Sn<sub>3</sub>GeO<sub>5</sub> in P2<sub>1</sub>, Ge-site Fe (Fe<sub>Ge</sub>); the study of a defect (r2SCAN, against HSE06's band edges); defect formation energy at mid-gap under the most favorable growth conditions 0.09 eV
α-NaFeO2-type SrHfN<sub>2</sub>; r2SCANh; net spin moment 0.00 μB per atom
YGa<sub>6</sub> in P4/nbm; r2SCAN+rVV10; elongation of the equilibrium crystal habit 1.22; Wulff shape flatness 1; dominant facet family's share of the equilibrium crystal shape (ECS) area 44 %; area-weighted mean surface energy from the Wulff construction 1.04 J/m^2; energy of formation of a 5 nm nanocrystal -0.208 eV per atom; particle sphericity from the Wulff construction 0.95
Zn2HfO4 in C2/m, (100) surface; r2SCAN; ionization energy 6.28 eV
NaOCN in R3m, (11-20) surface; r2SCAN; surface energy 0.26 J/m^2
Ga2SbP in P-4m2; r2SCAN; calculated density 4.99 g/cm^3; E<sub>hull</sub> (compound itself excluded from the hull) 78 meV per atom; cohesive energy E<sub>c</sub> 3.20 eV per atom
Ba3Bi2MgO9 in P-3m1; HSE06; computed minimum direct energy gap 0.84 eV
MnPt<sub>7</sub> in Fm-3m; r2SCAN+rVV10; net spin moment 0.00 μB per atom
YW<sub>15</sub>C<sub>16</sub> in Fmm2; r2SCAN; net spin moment 0.00 μB per atom
Zr<sub>6</sub>RuSb<sub>2</sub> in P-62m; r2SCAN; calculated density 7.56 g/cm^3; E<sub>hull</sub> (compound itself excluded from the hull) 7 meV per atom; cohesive energy E<sub>c</sub> 5.72 eV per atom; density of states at the Fermi level 0.96 per eV per atom
ZnSc2Se4 in Fd-3m; r2SCAN+rVV10; compression modulus 71 GPa
YCu<sub>6</sub>O<sub>8</sub>(111) surface in Fm-3m, slab: large; RPBE; adsorption energy of atomic oxygen at the GGA-RPBE level 3.01 eV; OH adsorption energy (RPBE) 0.95 eV; ΔE_O* − ΔE_OH* from RPBE 2.06 eV